amorphous phase of InGaZnO$_{4}$ (3 K/ps quench), In atom (bonded to 6 O; 3.72 Å from the defect) at an O vacancy holding two H (charge 0; as two H on metals; the missing O was bonded to 2 In and 1 Ga; nearest metals Ga at 1.9 Å, In at 2.0 Å, In at 2.5 Å, Zn at 3.1 Å and Ga at 3.4 Å)
functional: LAK on r2SCAN geometries
remark: such values missed their lab check, which had only other elements; a learned potential made the glass
¹¹⁵In quadrupolar coupling constant C_Q: -234 MHz